Calculations on a Zn atom (bonded to 4 O; 3.05 Å from the defect) at interstitial H (charge -1; as a hydroxyl; nearest metals Zn at 2.5 Å, In at 2.6 Å, Zn at 2.6 Å, In at 3.0 Å and Zn at 3.0 Å) in low-density a-InGaZnO4 model with ρ = 4.75 g·cm⁻³ with r2SCAN meta-GGA (remark: such values missed their lab check; a learned potential made the glass; it may ionize in a larger cell; metals trap two of the electrons, and in HSE06 such forms are almost never as stable as charge +1) yield a zinc-67 quadrupolar coupling C_Q of -22.6 MHz and a quadrupole asymmetry parameter η of 0.55.